Calculated properties

one Cl atom on free-standing monolayer h-BN with a tetravacancy centred on a missing N (the N and its three neighbours) whose 6 edge atoms are O, at the transition state for permeation
functional: r2SCAN+rVV10
distance to the membrane center plane: 0.05 Å
Bader net charge Q_Cl: -0.09 e
magnetic moment on Cl within the projector augmented-wave sphere: 0.67 Bohr magnetons
shortest distance between the guest Cl and the O atoms of the sheet: 2.59 Å
shortest distance between the guest Cl and the B atoms of the sheet: 2.96 Å
largest sheet-atom displacement: 0.64 Å